Computed values

| Crystal | Symmetry | System | Method | Theoretical largest energy gap near the Fermi level [eV] | Theoretical highest occupied to lowest unoccupied eigenvalue gap [eV] |
|---|---|---|---|---|---|
| LaGd3O6 | Pm | neutral Gd vacancy (site 2 of 3), 30-atom cell | PBE | 2.743 | 0.000 |
| Li4AgCl5 | R-3m | substitutional Hg impurity at the Li site (site 2 of 2), 1 in 12 | HSE06 | 2.205 | 0.000 |